monoclinic Rb3PuCl7 (Cm) was studied in r2SCAN+rVV10, where its calculated smallest direct gap equals 0.91 eV and its calculated fundamental gap including spin–orbit effects equals 1.04 eV.
orthorhombic BaRh2O4 (Pmmn) was studied in r2SCAN meta-GGA, where its electron effective mass for density of states calculations equals 1.3 m_e, its N_c at 300 K equals 3.6e+19 per cm³, its E_CB2 − E_CB1 equals 0.07 eV, its effective mass of holes equals 7.4 m_e, its density of states effective mass of holes equals 14 m_e and its N_V (300 K) equals 1.3e+21 per cm³.